O vacancy with added 2 F near the interface of amorphous SiO2 on amorphous InGaZnO4 (model 2), 2.3 Å into the amorphous InGaZnO4 from interface 1 by HISS (remark: one site in one model; shallow levels aren't counted) -> lowest-formation-energy charge state across the whole amorphous InGaZnO4 band gap 0.00 e